{"compound": "AlAsGa₂P₂", "space_group": "P3m1, #156", "system": "Se-for-As substitution, 1 in 4", "method": "PBEsol+D3", "remark": "doubtful: it includes the strain energy of another functional's geometry", "substitution energy [eV]": 0.26}
{"compound": "MoSi₆W₂", "space_group": "C222, #21", "system": "vanadium-for-W substitution, 1 in 8", "method": "WC", "remark": "doubtful: it includes the strain energy of another functional's geometry", "substitution energy [eV]": -0.90}
{"compound": "TiSi", "space_group": "Cmmm", "system": "Hf substituting for Ti, 1 in 16", "method": "PBEsol", "substitution energy [eV]": 0.32}
{"compound": "Bi₄S₃Se₃", "space_group": "Pm, #6", "system": "Pb-for-Bi substitution (site 7 of 8), 1 in 16", "method": "rVV10", "substitution energy [eV]": 0.46}
{"compound": "HfO₈Zr₃", "space_group": "Pmm2, #25", "system": "Y-for-Zr substitution (site 2 of 2), 1 in 6", "method": "SCAN", "remark": "doubtful: it includes the strain energy of another functional's geometry", "substitution energy [eV]": 2.42}
{"compound": "RuCo4Si10", "space_group": "C2/m", "system": "Fe substituting for Co (site 1 of 2), 1 in 8", "method": "LDA", "remark": "doubtful: it includes the strain energy of another functional's geometry", "substitution energy [eV]": 0.48}
{"compound": "carbon (C)", "space_group": "Ia-3, #206", "system": "B at a substitutional site, 1 in 32", "method": "MACE-MPA-0+D3(BJ) (machine-learned potential)", "substitution energy [eV]": 0.73}
{"compound": "CoNi₃Si₈", "space_group": "Pm-3m, #221", "system": "Sb-for-Si substitution, 1 in 16", "method": "SevenNet-l3i5 (machine-learned potential)", "substitution energy [eV]": 1.49}
{"compound": "CuSi₂Zr", "space_group": "P4/nmm, #129", "system": "Ga-for-Si substitution (8-fold site), 1 in 16", "method": "MACE-MPA-0 (machine-learned potential)", "substitution energy [eV]": 0.39}
{"compound": "Al₃GaO₆", "space_group": "Cm, #8", "system": "N-for-O substitution (site 1 of 6), 1 in 18", "method": "SevenNet-l3i5 (machine-learned potential)", "substitution energy [eV]": 5.18}
{"compound": "ZrSeTe", "space_group": "P-3m1", "system": "Cl substituting for Se, 1 in 8", "method": "MACE-MPA-0 (machine-learned potential)", "remark": "doubtful: it includes the strain energy of another functional's geometry", "substitution energy [eV]": -0.61}
{"compound": "GaIn₃Se₂Te₂", "space_group": "P3m1, #156", "system": "Sb-for-Te substitution (site 1 of 2), 1 in 8", "method": "rev-vdW-DF2", "substitution energy [eV]": 1.20}